Computed values

DFT-PBEsol run on cubic NaNbO3 [Pm-3m] finished: formation energy = -2.59 eV per atom; vs measured: NaNbO3 (Pbcm): formation enthalpy = -1315.9 kJ/mol (298 K)
DFT-PBE run on L21 Co2ZnGe finished: formation energy = -0.12 eV per atom
DFT-PBE run on Mn6SnGeC2 [P4/mmm] (remark: doubtful: it includes the strain energy of another functional's geometry) finished: formation energy = -0.04 eV per atom
vdW-DF-cx run on MoSeTe [P-3m1] finished: formation energy = -0.41 eV per atom
SevenNet-l3i5 (machine-learned potential) run on trigonal Co2Ag2AlAs [P3m1] finished: formation energy = -0.05 eV per atom
DFT (LDA) run on rhombohedral SrMgI4 [R-3m] (remark: doubtful: it includes the strain energy of another functional's geometry) finished: formation energy = -1.51 eV per atom
DFT-PBE run on monoclinic Sc3In2AlN6 [Cm] (remark: doubtful: it includes the strain energy of another functional's geometry) finished: formation energy = -1.14 eV per atom
DFT-PBE run on tetragonal La2CuAl [P4/mmm] finished: formation energy = -0.25 eV per atom
DFT-PBEsol run on tetragonal Cs3NbO8 [I-42m] finished: formation energy = -1.48 eV per atom
DFT-r2SCAN run on Pb2SnTiO6 [P4/mmm] (remark: doubtful: it includes the strain energy of another functional's geometry) finished: formation energy = -2.11 eV per atom
DFT-r2SCAN run on Nb5Se4 [I4/m] finished: formation energy = -0.80 eV per atom
DFT-r2SCAN run on rhombohedral ordered Sc0.5Ga0.5N [R-3m] finished: formation energy = -1.15 eV per atom